{"formula": "CH3CH(CH3)OH(ads) → CH3CH(CH3)O(ads) + H(ads) on acetylacetonate-covered Rh(111) (1.9 ligands/nm²)", "case": "1.57 nm² cell, acac: acetylacetonate", "xc": "r2SCAN+rVV10//rev-vdW-DF2", "remark": "the same calculation in rev-vdW-DF2 missed its lab check on clean surfaces' barriers; the barrier may be too high, as the path starts above the reactants' lowest state; the slab's lower magnetic state isn't used", "forward activation barrier from the adsorbed reactant [eV]": 1.18}
{"formula": "reaction [CH3][N]1[SiH]2[N]([CH3])[C]12[CH3]* → [CH3][N]1[Si]2[N]([CH3])[C]12[CH3]* + H* on Co(0001)", "xc": "RPBE//rev-vdW-DF2", "remark": "it probably has a faster way to split", "forward activation barrier from the adsorbed reactant [eV]": 0.01, "E_a,app (from the gas-phase reactant) [eV]": -2.27}
{"formula": "Ru(C2H5)Cp(CO)2_ads → Ru(CH3CH)Cp(CO)2_ads + H_ads on Ru(0001) precovered with 7.5 nm⁻² NH", "case": "A = 1.59 nm²", "xc": "rev-vdW-DF2", "remark": "this method missed its lab check on clean surfaces' barriers; the layer has a lower arrangement that the search missed; only an estimate, as no saddle converged", "forward activation barrier from the adsorbed reactant [eV]": 0.63, "E_a,app (from the gas-phase reactant) [eV]": -1.36, "ΔE_a,app (covered − clean), with gas-phase reference states [eV]": 1.17}
{"formula": "cleavage of chlorine from surface-bound MoOCl3, with MoOCl2 and Cl both staying adsorbed, on Mo5Si3(110) terminated by silicon", "xc": "optB88-vdW//rev-vdW-DF2", "remark": "the same calculation in rev-vdW-DF2 missed its lab check; a bond is so stretched that an adsorbate may be little more than its pieces; the barrier may be too low, as DFT didn't follow the whole path", "forward activation barrier from the adsorbed reactant [eV]": 0.17}
{"formula": "dissociation of adsorbed SiH3CH3 into adsorbed SiH2CH3 and H on CO-precovered Co/Si-terminated CoSi(100) (3.4 CO/nm²)", "case": "A = 1.17 nm²", "xc": "r2SCAN+rVV10//rev-vdW-DF2", "remark": "the same calculation in rev-vdW-DF2 missed its lab check on clean surfaces' barriers; the slab's lower magnetic state isn't used", "forward activation barrier from the adsorbed reactant [eV]": 0.25, "reverse activation barrier from the separately adsorbed products [eV]": 0.42, "E_a,app (from the gas-phase reactant) [eV]": -1.44}
{"formula": "reaction Sc(Me-amd)Cp2* → ScCp2* + Me-amd* on Al/Sc-terminated Al3Sc(111) precovered with 6.9 CH3 per nm²", "case": "2.03 nm² cell, Me-amd: N,N'-dimethylacetamidinate", "xc": "r2SCAN+rVV10//rev-vdW-DF2", "remark": "the same calculation in rev-vdW-DF2 missed its lab check on clean surfaces' barriers; the layer rearranges into a higher form than its reference, and a lower one may exist; DFT didn't follow the whole path", "forward activation barrier from the adsorbed reactant [eV]": 2.80, "E_a,app (from the gas-phase reactant) [eV]": 2.07}
{"formula": "the reaction Ni(dmap)2* → Ni(CH3N(CH3)CH2C(CH3)O)(dmap)* + H* on Al-terminated NiAl(100)", "case": "dmap: 1-dimethylamino-2-propoxide", "xc": "r2SCAN+rVV10//rev-vdW-DF2", "remark": "the same calculation in rev-vdW-DF2 missed its lab check; a bond is so stretched that an adsorbate may be little more than its pieces; the barrier may be too low, as DFT didn't follow the whole path", "forward activation barrier from the adsorbed reactant [eV]": 0.89}
{"formula": "cyclo[C(CH2)CHCHCHCH]* splitting into cyclo[C(CH)CHCHCHCH]* and H* on Si-terminated HfSi(210) (lattice axes b < c < a)", "xc": "optB88-vdW//rev-vdW-DF2", "remark": "the same calculation in rev-vdW-DF2 missed its lab check", "forward activation barrier from the adsorbed reactant [eV]": 1.20, "E_a,app (from the gas-phase reactant) [eV]": -1.25}
{"formula": "reaction Ta(NH3)Cp(CO)3* → TaCp(CO)3* + NH3* on N-terminated ε-TaN(10-11)", "xc": "RPBE//rev-vdW-DF2", "remark": "the top lies below the separated reactants or products", "forward activation barrier from the adsorbed reactant [eV]": -0.20}
{"formula": "N2O* → NO* + N* reaction on toluene-precovered (1.1 toluene/nm²) Mo(110)", "case": "A = 1.75 nm²", "xc": "optB88-vdW//rev-vdW-DF2", "remark": "the same calculation in rev-vdW-DF2 missed its lab check on clean surfaces' barriers; an adsorbed state may be short-lived; it may split as it lands; the top lies below the separated reactants or products", "forward activation barrier from the adsorbed reactant [eV]": -0.06}
{"formula": "reaction Al(dmap)(CH3)2* → Al(dmap)(CH3)* + CH3* on Al/Cu-terminated θ-CuAl2(101)", "case": "dmap: 1-dimethylamino-2-propoxide", "xc": "RPBE//rev-vdW-DF2", "remark": "the surface itself rearranges", "forward activation barrier from the adsorbed reactant [eV]": 0.66, "E_a,app (from the gas-phase reactant) [eV]": 0.47}
{"formula": "reaction SiH4* → SiH3* + H* on Si-terminated PtSi(011) (axes b < a < c) precovered with 3.8 CH3 per nm²", "case": "A = 1.58 nm²", "xc": "r2SCAN+rVV10//rev-vdW-DF2", "remark": "the same calculation in rev-vdW-DF2 missed its lab check on clean surfaces' barriers", "forward activation barrier from the adsorbed reactant [eV]": 0.45, "reverse activation barrier from the separately adsorbed products [eV]": 1.97, "E_a,app (from the gas-phase reactant) [eV]": 0.18}
{"formula": "CH3OH(ads) → CH3O(ads) + H(ads) on acetylacetonate-covered Ir(111) (3.1 ligands/nm²)", "case": "1.61 nm² cell, acac: acetylacetonate", "xc": "r2SCAN+rVV10//rev-vdW-DF2", "remark": "the same calculation in rev-vdW-DF2 missed its lab check on clean surfaces' barriers; the layer has a lower arrangement that the search missed; the layer rearranges into a higher form than its reference, and a lower one may exist; the search may have missed a lower arrangement of the layer", "forward activation barrier from the adsorbed reactant [eV]": 0.84, "E_a,app (from the gas-phase reactant) [eV]": 0.32}
{"formula": "dissociation of adsorbed SiHCl3 into adsorbed SiHCl2 and adsorbed Cl on Ni-terminated δ-Ni2Si(100), axes ordered b < a < c, at a PF3 precoverage of 2.9 nm⁻²", "case": "A = 1.05 nm²", "xc": "rev-vdW-DF2", "remark": "this method missed its lab check on clean surfaces' barriers; the layer rearranges into a higher form than its reference, and a lower one may exist; an adsorbed state may be short-lived; it may split as it lands", "forward activation barrier from the adsorbed reactant [eV]": 0.45}
{"formula": "the reaction CH2CHCH2* → CH2CCH2* + H* on Si-terminated NiSi2(111) precovered with 5.2 CH3 per nm²", "case": "1.15 nm² cell", "xc": "optB88-vdW//rev-vdW-DF2", "remark": "the same calculation in rev-vdW-DF2 missed its lab check on clean surfaces' barriers", "forward activation barrier from the adsorbed reactant [eV]": 1.49, "reverse activation barrier from the separately adsorbed products [eV]": 1.08, "ΔE_a,app (covered − clean), with gas-phase reference states [eV]": 0.48}
{"formula": "dissociation of adsorbed SiH2I2 into adsorbed SiH2I and adsorbed I on Si-terminated MnP-type RhSi(011) (axes b < a < c) precovered with 12.6 Si atoms/nm²", "case": "A = 1.58 nm²", "xc": "r2SCAN+rVV10//rev-vdW-DF2", "remark": "the same calculation in rev-vdW-DF2 missed its lab check on clean surfaces' barriers; the search may have missed a lower arrangement of the layer", "forward activation barrier from the adsorbed reactant [eV]": 0.27, "reverse activation barrier from the separately adsorbed products [eV]": 1.44, "E_a,app (from the gas-phase reactant) [eV]": -0.39}
{"formula": "TiBr4(ads) → TiBr3(ads) + Br(ads) on Al3Ti(110) (Al termination, H precoverage 17.1 nm⁻²)", "case": "A = 1.4 nm²", "xc": "RPBE//rev-vdW-DF2", "remark": "the layer rearranges into a higher form than its reference, and a lower one may exist; the search may have missed a lower arrangement of the layer", "forward activation barrier from the adsorbed reactant [eV]": 0.72}
{"formula": "reaction SiH3N(CH3)2* → N(CH3)2* + SiH3* on Ni/Si-terminated NiSi(111) precovered with 1.9 (EtCp) per nm²", "case": "A = 1.54 nm²", "xc": "optB88-vdW//rev-vdW-DF2", "remark": "the same calculation in rev-vdW-DF2 missed its lab check on clean surfaces' barriers", "forward activation barrier from the adsorbed reactant [eV]": 0.31}
{"formula": "reaction Al(C2H5)2Cl* → Al(C2H5)2* + Cl* on Al-terminated D023-ZrAl3(110)", "xc": "rev-vdW-DF2", "remark": "this method missed its lab check; a reactant or product has no intact minimum", "forward activation barrier from the adsorbed reactant [eV]": 0.13, "E_a,app (from the gas-phase reactant) [eV]": -1.51}
{"formula": "reaction Hf(cyclo[CCHCHCHCH])(CH3)2(Cp)* → Hf(CH3)2(Cp)* + cyclo[CCHCHCHCH]* on Hf/N-terminated HfN(100)", "xc": "RPBE//rev-vdW-DF2", "remark": "a much lower path may exist", "forward activation barrier from the adsorbed reactant [eV]": 1.93}
{"formula": "Al(CH3)2Cl(ads) → Al(CH3)2(ads) + Cl(ads) on RuAl(100) (Al termination, O precoverage 16.7 nm⁻²)", "case": "A = 1.07 nm²", "xc": "optB88-vdW//rev-vdW-DF2", "remark": "the same calculation in rev-vdW-DF2 missed its lab check on clean surfaces' barriers; the surface itself rearranges; the layer rearranges into a lower form than its reference; it may split as it lands; the layer has a lower arrangement that the search missed; counts from the reactant's rearranged layer", "forward activation barrier from the adsorbed reactant [eV]": 0.23}
{"formula": "CpH(ads) → Cp(ads) + H(ads) on Cu(111)", "xc": "optB88-vdW//rev-vdW-DF2", "remark": "the same calculation in rev-vdW-DF2 missed its lab check", "forward activation barrier from the adsorbed reactant [eV]": 0.71, "E_a,app (from the gas-phase reactant) [eV]": 0.12}
{"formula": "H elimination from adsorbed SiH4 to adsorbed SiH3 on Si-terminated CoSi2(111) carrying 2.7 Cp/nm²", "case": "A = 1.49 nm²", "xc": "rev-vdW-DF2", "remark": "this method missed its lab check on clean surfaces' barriers; the barrier may be too high, as the path starts above the reactants' lowest state; the layer rearranges into a higher form than its reference, and a lower one may exist; the search may have missed a lower arrangement of the layer; the saddle is mainly another motion than the bond's breaking", "forward activation barrier from the adsorbed reactant [eV]": 0.73, "reverse activation barrier from the separately adsorbed products [eV]": 1.41, "E_a,app (from the gas-phase reactant) [eV]": 0.48}
{"formula": "cleavage of adsorbed CH3 to adsorbed CH2 plus adsorbed H on Al/Rh-terminated RhAl(110) precovered to 7.9 CH3 per nm²", "case": "A = 1.01 nm²", "xc": "RPBE//rev-vdW-DF2", "forward activation barrier from the adsorbed reactant [eV]": 0.94, "reverse activation barrier from the separately adsorbed products [eV]": 0.63, "ΔE_a,app (covered − clean), with gas-phase reference states [eV]": 1.69}
{"formula": "reaction Ti(CH3CH(CH2)O)(CH3CH(CH3)O)* → Ti(CH3CH(CH3)O)* + CH3CH(CH2)O* on Si/Ti-terminated Ti5Si3(0001)", "xc": "optB88-vdW//rev-vdW-DF2", "remark": "the same calculation in rev-vdW-DF2 missed its lab check; the program warned about an electronic state", "forward activation barrier from the adsorbed reactant [eV]": 1.61}
{"formula": "CH3CH(CH3)O* → CH3C(CH3)O* + H* on the Si/Ti-terminated C54-TiSi2(131) surface (lattice parameters a < b < c)", "xc": "r2SCAN+rVV10//rev-vdW-DF2", "remark": "the same calculation in rev-vdW-DF2 missed its lab check", "forward activation barrier from the adsorbed reactant [eV]": 1.12}
{"formula": "*CCHCHCHCCHCHC → *CCHCHCCCHCHC + *H over Pt(111)", "xc": "rev-vdW-DF2", "remark": "this method missed its lab check", "forward activation barrier from the adsorbed reactant [eV]": 0.72}
{"formula": "reaction Cu(CF3C(O)CC(CF3)O)(hfac)* → Cu(hfac)* + CF3C(O)CC(CF3)O* on Al/Cu-terminated η2-CuAl(001) (axes b < c < a)", "case": "hfac: hexafluoroacetylacetonate", "xc": "RPBE//rev-vdW-DF2", "remark": "only an estimate, as no saddle converged", "forward activation barrier from the adsorbed reactant [eV]": 0.83}
{"formula": "reaction SiH4* → SiH3* + H* on Si-terminated IrSi(011) (axes b < a < c) precovered with 2.5 CH2CHCH2 per nm²", "case": "A = 1.57 nm²", "xc": "RPBE//rev-vdW-DF2", "remark": "the reactant is unbound in this method, so this means little", "forward activation barrier from the adsorbed reactant [eV]": 0.60}